crystal & symmetry & system & theory & μ$_h$ (AMSET, 300 K) [cm² V⁻¹ s⁻¹] & AMSET thermopower at 300 K for 10¹⁹ cm⁻³ hole doping [μV/K] & maximum p-type power factor at 300 K from AMSET [μW/(cm K²)] \\
\hline
antiperovskite Sr3SbN & Pm-3m & temperature: 300, carriers: holes, doping: 19 & AMSET in r2SCAN with spin-orbit coupling & 51 & 187 & 8.3 \\